DFT results

Task: estimate the r2SCAN result for N-vacancy defect near the interface between Si₂N₂O and Si(001) (0.4 Å into the amorphous Si2N2O from interface 1, total charge +2, reaction: H in the N vacancy → the vacancy + H on a nearby anion) (remark: one path at one site in one model; only H's modes are counted; not checked against measurements).
Answer: zero-point correction to the forward barrier (with hydrogen) -0.084 eV, zero-point correction to the forward barrier (with deuterium) -0.059 eV, zero-point correction to the reverse barrier (with hydrogen) -0.164 eV, zero-point correction to the reverse barrier (with deuterium) -0.116 eV, zero-point correction to the reaction energy (with hydrogen) 0.081 eV and zero-point correction to the reaction energy (with deuterium) 0.057 eV

Q: What does optB86b-vdW on r2SCAN geometries give for a neutral vacancy on the aluminum sublattice in V₂AlC (space group #194) (remark: not checked against measurements)?
A: The formation energy (against bulk Al) is 2.86 eV.

Q: What does rev-vdW-DF2 give for the reaction Al(CH3)* → Al* + CH3* on Al-terminated RuAl(100) (remark: this method puts whole depositions too far uphill)?
A: The reaction energy (each species adsorbed separately) is -0.21 eV.

Task: estimate the rev-vdW-DF2 on r2SCAN+rVV10 geometries result for one Ar atom in a-Al₃O₃N (one amorphous cell, at its Al5N1O4 ring bottleneck, nearest atom 1.76 Å from the center in the gas-free matrix, minimum penetrant–matrix distance Ar–O 2.42 Å) (remark: not checked against measurements; a learned potential made the glass; bonds of the glass change).
Answer: barrier to permeation (highest point of the easiest path through the glass, relative to the free gas) 4.89 eV and barrier to diffusion (highest point of the easiest path through the glass, relative to the lowest site) 3.26 eV

Q: What does HSE06 on r2SCAN geometries give for a Zn atom (bonded to 4 O; 2.72 Å from the defect) at an O vacancy holding one H (charge -1; as H on metal; the missing O was bonded to 3 In; nearest metals In at 1.4 Å, In at 2.1 Å, In at 2.3 Å, Zn at 2.9 Å and Zn at 3.3 Å) in amorphous indium gallium zinc oxide with an atomic ratio of In:Ga:Zn = 4:2:3 (remark: such values missed their lab check; a learned potential made the glass; it may ionize in a larger cell; metals trap two of the electrons, and in HSE06 such forms are almost never as stable as charge +1)?
A: The quadrupole coupling C_Q of ⁶⁷Zn is -18.8 MHz.

Q: What does transition-state theory on r2SCAN+rVV10 with PBEsol's prefactor give for Ti adatom on Ti(0001), 1.5% biaxial compression (remark: not checked against measurements)?
A: The rate per path of hopping in the easiest direction (25 °C) is 4.3e+07 s⁻¹, the rate per path of hopping in the easiest direction (100 °C) is 3.1e+08 s⁻¹, the rate per path of hopping in the easiest direction (250 °C) is 2.9e+09 s⁻¹ and the rate per path of hopping in the easiest direction (400 °C) is 1e+10 s⁻¹.

Task: estimate the LC-ωPBE-D3(BJ)/SMD//B3LYP-D4 result for the aqueous cleavage of the Si-N bond of Si(NHSiH3)3-NH2 (a cluster model of silicon nitride) by F⁻ with NH4⁺ (3 further explicit waters, etchant at 1 mol/L, its parts already together, associative path) (remark: this method missed its lab check).
Answer: Gibbs energy of the reactant complex relative to the separated reactants (25 °C) 30.6 kJ/mol, Gibbs energy of the first transition state relative to the separated reactants (Si-F forms, 25 °C) 48.1 kJ/mol, Gibbs energy of the intermediate relative to the separated reactants (adduct, 25 °C) -6.1 kJ/mol, Gibbs energy of the second transition state relative to the separated reactants (Si-N breaks, 25 °C) 18.5 kJ/mol and Gibbs energy of the product complex relative to the separated reactants (25 °C) -13.1 kJ/mol

Q: What does HSE06 give for the complex formed by a copper atom occupying a zinc lattice site and a vacancy on the oxygen sublattice in ZnO (charge +2, spin 1/2, about Cs symmetry, nucleus: Cu with 3 O at 1.85 to 1.89 Å, part of the defect and with the most spin) (remark: transition-metal guests' couplings missed their lab check; much of the isotropic part may be the PAW potential's error; the orbital term is left out, and may be large)?
A: The principal ⁶³Cu hyperfine value (smallest in size) is 9.31 MHz, the principal ⁶³Cu hyperfine value (middle in size) is 41.4 MHz, the principal ⁶³Cu hyperfine value (largest in size) is -793 MHz and the core-polarization part of the isotropic ⁶³Cu hyperfine coupling is -222 MHz.

Q: What does ωB97M-V//ωB97X-D3(BJ) give for gaseous Ta(vinyl)Cl4 (name: tetrachloro(vinyl)tantalum)?
A: The change in the cation's energy on relaxing from the neutral's geometry (the cation is rearranged) is -1.56 eV and the change in the anion's energy on relaxing from the neutral's geometry is -0.28 eV.

Task: estimate the BEEF-vdW on rev-vdW-DF2 geometries result for an ordered monolayer of the carboxylic acid C7H6O2 (R-COOH → RCOO* + ½ H2, R = phenyl) on clean Ru(0001) (areal density 3.97 nm⁻², 2-molecule supercell) (remark: this kind of calculation missed its lab check; such changes were mostly too negative).
Answer: change in work function on coating -1.49 eV

Q: What does PBEsol on r2SCAN geometries give for the intrinsic stacking fault on (111) in GaP (space group F-43m) (under 3% compressive strain along the plane's normal, counting the work against that constant stress)?
A: The step in an electron's potential energy across the fault (going towards the cation face) is -0.015 eV.

Q: What does scalar-relativistic r2SCAN give for a free pair of neutral argon and ruthenium atoms (lowest electronic state found, unrestricted calculation)?
A: The net number of unpaired spins (0.25 Å apart) is 2, the net number of unpaired spins (0.3 Å apart) is 4, the net number of unpaired spins (0.4 Å apart) is 2, the net number of unpaired spins (0.45 Å apart) is 0.00, the net number of unpaired spins (0.5 Å apart) is 0.00 and the net number of unpaired spins (0.6 Å apart) is 0.00.

Q: What does r2SCAN on HSE06 geometries give for an oxygen interstitial defect in 4H-SiC (4H polytype, charge -1, spin 1/2, about Cs symmetry, nucleus: Si with 4 C at 1.87 to 1.89 Å, 2.73 Å from the atom with the most spin, mean of 2 alike) (remark: this charge is never the stable one; probably depends on the cell's size)?
A: The net spin on the atom (in its Voronoi cell) is 0.055 electrons.

Task: estimate the RPBE + Boltzmann transport with electron-phonon scattering result for YCoC₂ (space group #38) (cell setting with a < b < c) (remark: the same calculation in r2SCAN missed its lab check).
Answer: phonon-limited resistivity at 295 K (along a) 43.5 μΩ cm, phonon-limited resistivity at 295 K (along b) 73.5 μΩ cm, phonon-limited resistivity at 295 K (along c) 54.6 μΩ cm, phonon-limited resistivity at 295 K (from the conductivity's mean over directions) 54.6 μΩ cm and electron mean free path at 295 K, as ρλ over the phonon-limited resistivity 4.69 nm

Task: estimate the r2SCAN+rVV10 result for HF adsorbed on amorphous Si₃N₄ with 4.3 NH₂ and 4.3 NH per nm² (non-dissociative adsorption, θ = 0.86 nm⁻²) (remark: one small patch, and a learned potential made the glass; the surface is metastable, as it has a lower form).
Answer: net Bader charge on the adsorbate -0.12 e and vacuum level shift on adsorption 0.30 eV

Q: What does r2SCAN+rVV10//rev-vdW-DF2 give for Al(CH₂CHCH₂)(C₂H₅)* → Al(C₂H₅)* + CH₂CHCH₂* on Al/Ni-terminated NiAl(110) (remark: the same calculation in rev-vdW-DF2 missed its lab check; no saddle was found on the path)?
A: The energy of the proposed path's top above the adsorbed reactant is 0.07 eV.

Task: estimate the r2SCAN-D4//ωB97X-D3(BJ) result for an intermediate in the gas-phase ligand-exchange reaction TaCl₅ + BH₃ → TaHCl₄ + BH₂Cl (singlet state, after bond formation but before bond cleavage) (remark: not checked against measurements).
Answer: enthalpy at 298 K relative to the separated reactants -78.5 kJ/mol

Task: estimate the r2SCAN result for erbium-doped tetragonal Hf₀.₅Zr₀.₅O₂ (space group P42/nmc) with Er on 6.25% of its cation sites and compensating vacancies on 1.56% of its O sites (εxx = εyy = -2% referred to the polar phase's (001) plane, this phase's own lowest-energy orientation, one SQS realization, Hf₁₅Zr₁₅Er₂O₆₃) (remark: not checked against measurements).
Answer: mean optical permittivity 4.87

Task: estimate the a collision-limit estimate on CCSD(T)//PBE0-D3(BJ) result for the gas-phase reaction SiH3(OSiH3) → SiH3 + OSiH3 (remark: not checked against measurements).
Answer: log10 of an upper bound on the high-pressure rate constant in s⁻¹ (200 °C) -41.1, log10 of an upper bound on the high-pressure rate constant in s⁻¹ (300 °C) -30.7 and log10 of an upper bound on the high-pressure rate constant in s⁻¹ (400 °C) -23.4

Task: estimate the scalar-relativistic r2SCAN result for an isolated pair of neutral As and Pt atoms (lowest electronic state found, positive if the Pt end is positive).
Answer: dipole moment (0.35 Å apart) -2.23 D, dipole moment (0.4 Å apart) -1.46 D, dipole moment (0.45 Å apart) -3.14 D, dipole moment (0.5 Å apart) -4.45 D, dipole moment (0.6 Å apart) -3.34 D and dipole moment (0.7 Å apart) -2.71 D

Task: estimate the TASK on r2SCAN geometries result for antimony-doped SiGe (F-43m) with a dopant concentration of 7.3×10²⁰ atoms/cm³ (3.12% of the silicon replaced) (periodically doped ordered alloy, neutral impurities, r2SCAN cell parameters from before doping, excluding SOC) (remark: the same calculation in HSE06 missed its lab check).
Answer: calculated change in the band gap on doping (between the host-like band edges) -0.032 eV

Q: What does ωB97M-V//ωB97X-D3(BJ) give for dissociative electron attachment to gas-phase Mg(CF₃)Cl producing MgCl⁻ and CF₃ (remark: not checked against measurements)?
A: The thermochemical threshold energy at 0 K is 1.29 eV.

Q: What does HSE06 give for a chlorine atom occupying a fluorine lattice site in CaF₂ (space group #225) (remark: the carriers may be the host's own; a charge may not be stable; the host's gap may be too narrow)?
A: The transition level above valence band (+4/+2) is 0.47 eV, the transition level below conduction band (+4/+2) is 8.97 eV, the transition level above valence band (+2/0) is 1.70 eV and the transition level below conduction band (+2/0) is 7.75 eV.

Task: estimate the DLPNO-CCSD(T)/CBS//B3LYP-D4 plus ωB97M-V/SMD solvation result for F⁻ attack on a Ge(OH)₃-SiH₃ cluster representing SiGe with Ge–Si bond rupture in aqueous medium (3 added explicit waters, c(etchant) = 1 mol/L, along the associative path) (remark: this method missed its lab check; ωB97M-V's barriers for Ge and SiGe are far above those from measured etch rates).
Answer: Gibbs energy barrier at 25 °C (largest rise from the reactants or any minimum reached first) 152.6 kJ/mol and log10 of the Eyring rate per bond in s⁻¹ (25 °C, 1 mol/L of etchant) -13.9

Task: estimate the PBEsol result for migration of the Fe_In–V_In pair in c-In₂O₃ (path: the lowest for long-range travel, charge -3) (remark: a rival form or path lies close; the supercell may bias an open shell's anisotropy; not checked against measurements).
Answer: slope of the migration barrier with tensile biaxial strain in the (001) plane (minimum over orientations) -58 meV/%, slope of the migration barrier with tensile biaxial strain in the (001) plane (maximum over orientations) 81 meV/%, slope of the migration barrier with tensile strain under uniaxial stress along [110] (minimum over orientations) -42 meV/% and slope of the migration barrier with tensile strain under uniaxial stress along [110] (maximum over orientations) 86 meV/%

Task: estimate the r2SCAN on r2SCAN+rVV10 geometries result for a W atom (in C4O4W; bonded to 4 C and O, and to 2 Mo of the surface) of the adsorbed product of the step W(CO)5* → W(CO)4* + CO* (earlier: W(CO)6 dissociates at its bond to CO) on clean Mo(110) (surface coverage 0.89 nm⁻²) (remark: the product may have lower forms).
Answer: Bader charge of W (ground state) 1.40 e, Bader charge of W (with the core hole, counting its charge) 0.98 e and adsorbate's gain of Bader electrons with the core hole (which overstates the charge transfer) 1.07

Task: estimate the PBEsol result for a titanium atom occupying a boron lattice site in BN (space group #216) (q = +1) (remark: from a small supercell, whose images affect the defect strongly).
Answer: on-site force constant of Ti (in any direction) 38.5 eV/Å²

Task: estimate the PBEsol on r2SCAN geometries result for silicon diffusion via vacancies in Ir (space group #225) (substitutional on the Ir site, paired with V_Ir) (remark: not checked against measurements).
Answer: migration barrier (in all three dimensions) 1.89 eV, top of the highest hop in which the guest moves (above the lowest guest-vacancy pair) 0.20 eV and solute-vacancy binding energy (positive if they attract) 0.13 eV

Task: estimate the LDA result for Pca2₁ HfO₂ with 3.12% Ca on cation sites, compensated by vacancies on 1.56% of O sites ((001)-oriented film at +2% epitaxial strain, biaxial, one Hf₃₁CaO₆₃ special quasirandom structure, uniform switching in which polar layers become spacers and vice versa) (remark: the same calculation in r2SCAN+rVV10 missed its lab check; real films switch at far lower fields).
Answer: intrinsic coercive field from the path's steepest slope (forward) 23.8 MV/cm and intrinsic coercive field from the path's steepest slope (backward) 16.4 MV/cm

Task: estimate the r2SCAN+rVV10 result for one H2O molecule in amorphous carbon hydrogenated to 36 at.% H (model composition C₉₆H₅₄) (at one cell's bottleneck, in a ring of 24 C atoms, centred 1.65 Å from the nearest atom of the undisturbed glass, closest contact H to C 1.77 Å, at the transition state) (remark: the glass is a bond-switching model; for the intact gas, which may also react with the glass).
Answer: harmonic wavenumber of the guest with the glass held still (highest mode) 3710 cm-1, harmonic wavenumber of the guest with the glass held still (2nd highest mode) 3620 cm-1, harmonic wavenumber of the guest with the glass held still (3rd highest mode) 1630 cm-1, harmonic wavenumber of the guest with the glass held still (4th highest mode) 550 cm-1, harmonic wavenumber of the guest with the glass held still (5th highest mode) 500 cm-1 and harmonic wavenumber of the guest with the glass held still (6th highest mode) 400 cm-1

Q: What does r2SCAN + harmonic transition-state theory give for a-HfO₂/a-Al₂O₃ interface with a nearby oxygen vacancy (5.5 Å into the amorphous HfO2 from interface 1, total charge +1, reaction: H in the O vacancy → the vacancy + H on a nearby anion) (remark: one path at one site in one model; only H's modes are counted; no tunnelling; not checked against measurements)?
A: The kinetic isotope effect on the forward rate, hydrogen over deuterium (at 125 °C) is 1.3, the kinetic isotope effect on the forward rate, hydrogen over deuterium (at 400 °C) is 1.4, the kinetic isotope effect on the reverse rate, hydrogen over deuterium (at 125 °C) is 3.6 and the kinetic isotope effect on the reverse rate, hydrogen over deuterium (at 400 °C) is 2.2.

Q: What does r2SCAN+rVV10 give for the etch step (*Si)Si(OH)3 → *Si(OH) + Si(OH)2(g) (Si(OH)2 leaving) on Si(111), with one H on each top Si atom (1.15 nm² cell) (remark: this method missed its lab check on desorption)?
A: The reaction energy (to the separated products) is 2.30 eV.